{"formula": "Zr2Re3Zn", "sg": "P63/mmc, No. 194", "xc": "r²SCAN", "net magnetic moment μ [μB/atom]": 0.00}
{"formula": "spinel Y2MgS4", "sg": "Fd-3m", "xc": "HSEsol", "mean atomic volume [Å^3/atom]": 24.1}
{"formula": "L21 Pd2MnIn", "xc": "r²SCAN", "shear modulus G [GPa]": 33, "elastic modulus [GPa]": 92}
{"formula": "Ti4Cr2SiC5", "sg": "P63/mmc, No. 194", "xc": "r²SCAN", "highest magnetic moment on any atom [μB]": 1.79, "μ_0M [T]": 0.36, "magnitude of the spin polarisation P at the Fermi energy [%]": 29, "min(E_non-FM) − E_FM [meV per magnetic atom]": 6}